Calculated properties

r²SCAN predicts that HfO2 (polar orthorhombic, No. 29) doped with Sr and Mo on 3.12% and 3.12% of the cation sites respectively (zero stress, one Hf30SrMoO64 special quasirandom structure (SQS)) (remark: not checked against measurements) has a Hill bulk modulus, BH of 192 GPa and a GH of 107 GPa.
r²SCAN predicts that an O atom (bonded to 3 In and 1 Zn; 3.19 Å from the defect) at an O vacancy (charge 0; the missing O was bonded to 1 In and 3 Zn; nearest metals Zn at 1.6 Å, In at 1.6 Å, Zn at 2.2 Å, Zn at 2.8 Å and In at 3.3 Å) in amorphous In-Zn oxide (In:Zn = 1:2) (remark: such values missed their lab check; a learned potential made the glass; it may ionize in a larger cell; the sign means little, as η is near 1) has a C_Q (e²qQ/h) of ¹⁷O of 2.35 MHz and a ηQ of 1.
r²SCAN+rVV10 predicts that the reaction O-Si(OEt)3* + NH2 → O-Si(OEt)2(OCHMe)* + NH3 (hydrogen abstraction by a radical; following O-H* + Si(OEt)4 → O-Si(OEt)3* + EtOH; the grafted Si is bonded to one O of the surface) on α-cristobalite SiO2(101) with a single-silanol surface concentration of 4.9 × 10¹⁴ cm⁻² (simulation cell of area 1.63 nm²) (remark: not checked against measurements) has a net energy change from isolated reactants to isolated products of -0.49 eV, a reaction energy from isolated reactants to adsorbed products (before desorption) of -0.75 eV and a ΔE_des (gaseous product) of 0.27 eV.
HSE06 on r²SCAN+rVV10 geometries predicts that F-doped 2H-MoS2 (P63/mmc, 6.25% of S sites substituted, 2.3×10²¹ cm⁻³) (bulk layered crystal, periodic neutral dopants, undoped r2SCAN+rVV10 lattice, site symmetry m, no SOC) (remark: not checked against measurements; another form is close in energy, and other methods may prefer it) has a shift on doping of the fourth-lowest level into which the conduction band edge splits (majority spin) of 0.216 eV and a spectral weight of the fourth-lowest level into which the conduction band edge splits (majority spin) of 28 %.